K5AlO4 (potassium aluminum oxide) (Pbca), temperature: 300 by GGA-PBEsol => lattice thermal conductivity along c at 300 K by the Boltzmann equation in PBEsol 0.76 W/(m K)
ScAl(BO3)2 (R-3), temperature: 300, grain: 20 by GGA-PBEsol => lattice thermal conductivity along c at 300 K by the Boltzmann equation in PBEsol 16.91 W/(m K)
MgZn2As2 (P-3m1), temperature: 300 by GGA-PBEsol => lattice thermal conductivity along c at 300 K by the Boltzmann equation in PBEsol 2.02 W/(m K)
zircon-type tantalum borate, temperature: 300 by GGA-PBEsol => lattice thermal conductivity along c at 300 K by the Boltzmann equation in PBEsol 52.13 W/(m K)